Calculations on Cu₂ZnSnSe₂Te₂ (#42) with PBEsol yield a bulk modulus of 59 GPa.
Calculations on RuAgZn₂ (#123) with MACE-MPA-0 (machine-learned potential) yield a shear modulus (Hill average) of 56.29 GPa, a Young's modulus (Hill average) of 148.7 GPa, an elastic constant C11 of 213.1 GPa, an elastic constant C12 of 78.63 GPa, an elastic constant C13 of 124.8 GPa and an elastic constant C33 of 164.2 GPa.
Calculations on SrCdSbH (#156) (on the lattice of SrZnSbH) with DD-r²SCANH yield a calculated band gap of 1.81 eV.
Calculations on PtSiP₂ (#115) with HISS yield a calculated band gap of 0.00 eV.
With PBEsol, we obtain for InGaSTe₂ (#9) (-1.5% biaxial strain in the (001) plane, other dimensions held) a calculated smallest direct gap of 1.078 eV.
With LDA, we obtain for Al₃Ge (#221) a lowest optical phonon at the zone centre (negative if imaginary) of 63.74 cm⁻¹.
With r²SCAN, we obtain for LaZr2Ga2 (I4/mmm) an energy of formation of -0.49 eV per atom.
Calculations on Pb₂CdSnS₄ (#160) with PBEsol yield an energy of formation of -0.53 eV per atom.
With r²SCAN+SOC, we obtain for TaW₄ (#166) (+1% biaxial strain in the (11-20) plane) a density of states within about 0.2 eV of the Fermi level of 0.353 states/eV per atom, an energy relative to the unstrained cell of 4.587 meV/atom and a mean in-plane stress, positive in tension of 4.633 GPa.
Calculations on TaZrCN (P63mc) with MACE-MPA-0 (machine-learned potential) yield a lowest optical phonon at the zone centre (negative if imaginary) of 54.40 cm⁻¹.
Calculations on Ba₂AuAlO₄ (#123) with SCAN (remark: doubtful: it includes the strain energy of another functional's geometry) yield an energy of formation of -2.62 eV per atom.
With HSE06, we obtain for RuPt (#187) (remark: doubtful: it includes the strain energy of another functional's geometry) an energy of formation of 0.19 eV per atom.